Simulation summary

rev-vdW-DF2 run on bare TiO2(110) in the rutile structure, ordered monolayer of the thiol C11H22S (R-SH → RS* + H*, R = undec-10-enyl, H* on a surface anion), 3.49 molecules/nm², 2 per cell (remark: not checked against measurements; sensitive to the slab's thickness; protons moved, so the layer isn't quite the equation's product) finished: reaction energy per molecule (from the uncoated surface and the gas, negative if favourable) = -1.67 eV, reaction energy per area (from the uncoated surface and the gas, negative if favourable) = -5.8 eV/nm²
a mean-field microkinetic model on r2SCAN+rVV10//rev-vdW-DF2 (worse than guessing on published processes) run on thermal ALD of ScSi on Sc/Si-terminated ScSi(010) (axes c < a < b) from Sc(acac)3, then SiH3CH3, doses: 10 Pa for 2 s then 100 Pa for 10 s, with 5 s purges, acac: acetylacetonate (remark: this model missed its lab check; the model has no silicide that is richer in Si; the precursor already loosens a ligand as it lands; the model has no sink for the precursor's carbon, so any that stays limits growth; no growth of ScSi, with solid SiC favoured; that may be false, as this functional puts deposition too far uphill) finished: net Sc growth per cycle (200 °C) = 0.00 atoms/nm², net Sc growth per cycle (300 °C) = 0.00 atoms/nm², net Sc growth per cycle (400 °C) = 0.00 atoms/nm²
PBEsol on HSE06 geometries run on Si, defect pair of Au at a substitutional site and the vanadium interstitial, charge -1, spin 3/2, about C3v symmetry, nucleus: Si with 3 Si at 2.34 to 2.35 Å, 1 Au at 2.46 Å and 1 V at 2.72 Å, 2.72 Å from the atom with the most spin, mean of 3 alike (remark: sensitive to the k-mesh; the isotropic part lacks core polarization) finished: isotropic ²⁹Si hyperfine coupling a = 10.7 MHz, axial ²⁹Si hyperfine coupling b (A∥ = a + 2b) = 1.60 MHz
LAK on r2SCAN+rVV10 geometries run on molybdenum-doped 2H-WSe2 (P63/mmc) at a doping level of 6.7×10²⁰ atoms/cm³ (4.17% W-site substitution), layered bulk crystal, periodic neutral dopants, pristine r2SCAN+rVV10 cell, no SOC (remark: not checked against measurements) finished: energy of the conduction valley at 0.25 of the way from K to H relative to the band edge (undoped host) = 0.262 eV, change on doping in the energy of the conduction valley at 0.25 of the way from K to H relative to the band edge = 0.003 eV, depth of the valence valley at K below the valence band edge (undoped host) = 0.222 eV, change on doping in the depth of the valence valley at K below the valence band edge = 0.001 eV
PBEsol on HSE06 geometries run on a-Al2O3 on a-InGa3Zn2O8, O vacancy (charge 0; 1.9 Å into the amorphous Al2O3 from the interface; nearest its centre are Ga at 1.8 Å, Al at 2.0 Å and Al at 2.3 Å) in a stack (remark: atoms' shifts narrowly missed their lab check; one small model of the interface) finished: initial-state Ga 2p binding-energy shift caused by the defect (one atom 1.8 Å from the defect's centre) = -0.15 eV, initial-state Al 2p binding-energy shift caused by the defect (one atom 2.0 Å from the defect's centre) = 0.84 eV, initial-state Al 2p binding-energy shift caused by the defect (one atom 2.3 Å from the defect's centre) = 0.45 eV, initial-state O 1s binding-energy shift caused by the defect (one atom 2.4 Å from the defect's centre) = 0.38 eV, initial-state O 1s binding-energy shift caused by the defect (one atom 2.6 Å from the defect's centre) = 0.69 eV, initial-state O 1s binding-energy shift caused by the defect (one atom 2.7 Å from the defect's centre) = 0.48 eV
binary-encounter-Bethe (BEB) theory on G0W0 levels//ωB97X-D3(BJ) run on gaseous ZnMe2(OMe2), name: (dimethyl ether)dimethylzinc (remark: not checked against measurements) finished: electron energy at the peak of the ionization cross section = 80 eV
DD-PBE0 on HSE06 geometries run on hexagonal La2O3, Y_La-V_O, charge -1, spin 1/2, on the O site with 6 La at a mean 2.73 Å, about C1 symmetry, nucleus: La with 7 O at 2.31 to 2.77 Å, 3.96 Å from the atom with the most spin (remark: this charge is never the stable one; the defect's images may have set the spin's place) finished: net spin on the atom (in its Voronoi cell) = 0.006 electrons
PBEsol run on Pt(132) slab (#225), vicinal to (111), no surface reconstruction (remark: not checked against measurements) finished: surface energy = 2.20 J/m² [lab value: Pt (Fm-3m): mean surface energy 2.28 J/m² (polycrystal)]